r2SCAN predicts that a (103)-oriented surface of B4BeCrNb2V5 (P4/mcc, tetragonal) (non-spin-polarized) has a work function of 4.35 eV. r2SCAN gives the (20-21) surface of HfN (P63/mmc) a work function of 3.97 eV. As measured, HfN (Fm-3m) has a work function of 3.7 eV. r2SCAN gives a (310)-oriented surface of AlAu2Ga3 (C2221, orthorhombic) a work function of 4.50 eV. r2SCAN gives a (100)-oriented surface of Ga8Mn3Pd (P4/mmm, tetragonal) a work function of 3.88 eV.